Computed values

the reaction Rh(CH2CHCH2)3(g) + 21/2 H2(g) → Rh(s) + 9 CH4(g) by RPBE//rev-vdW-DF2 (remark: this method missed its lab check, putting depositions too far uphill) => electronic reaction energy -11.50 eV, reaction free energy with each gas at 1 bar (200 °C) -9.00 eV, reaction free energy with each gas at 1 bar (300 °C) -8.79 eV, reaction free energy with each gas at 1 bar (400 °C) -8.55 eV
the reaction MoH2(EtCp)2(g) + 28 N2O(g) → Mo(s) + 14 CO2(g) + 10 H2(g) + 28 N2(g) by optB88-vdW//rev-vdW-DF2 (remark: this method missed its lab check, putting depositions too far uphill) => electronic reaction energy -64.66 eV, reaction free energy with each gas at 1 bar (200 °C) -82.90 eV, reaction free energy with each gas at 1 bar (300 °C) -86.09 eV, reaction free energy with each gas at 1 bar (400 °C) -89.36 eV
reaction MoCl5(g) + 2 SiCl4(g) + 13/2 H2(g) → MoSi2(s) + 13 HCl(g) by r2SCAN+rVV10//rev-vdW-DF2 (remark: this method missed its lab check, putting depositions too far uphill) => electronic reaction energy 5.58 eV, reaction free energy with each gas at 1 bar (200 °C) 3.03 eV, reaction free energy with each gas at 1 bar (300 °C) 2.50 eV, reaction free energy with each gas at 1 bar (400 °C) 1.97 eV
reaction IrCl(CO)3(g) + 1/4 N2H4(g) → Ir(s) + 3 CO(g) + 1/4 N2(g) + HCl(g) by RPBE//rev-vdW-DF2 (remark: this method missed its lab check, putting depositions too far uphill) => electronic reaction energy 1.94 eV, reaction free energy with each gas at 1 bar (200 °C) -0.26 eV, reaction free energy with each gas at 1 bar (300 °C) -0.66 eV, reaction free energy with each gas at 1 bar (400 °C) -1.06 eV
the reaction Ru(dmpd)2(g) + 14 HCOOH(g) → Ru(s) + 28 CO(g) + 25 H2(g), dmpd: 2,4-dimethylpentadienyl by r2SCAN+rVV10//rev-vdW-DF2 (remark: this method missed its lab check, putting depositions too far uphill) => electronic reaction energy 38.80 eV, reaction free energy with each gas at 1 bar (200 °C) 7.27 eV, reaction free energy with each gas at 1 bar (300 °C) 2.03 eV, reaction free energy with each gas at 1 bar (400 °C) -3.25 eV
net deposition reaction Ni(CO)4 (g) + 2 SiH3CH3 (g) -> NiSi2 (s) + 4 CO (g) + 2 H2 (g) + 2 CH4 (g) by RPBE//rev-vdW-DF2 (remark: this method missed its lab check, putting depositions too far uphill) => electronic reaction energy 1.05 eV, reaction free energy with each gas at 1 bar (200 °C) -1.95 eV, reaction free energy with each gas at 1 bar (300 °C) -2.54 eV, reaction free energy with each gas at 1 bar (400 °C) -3.13 eV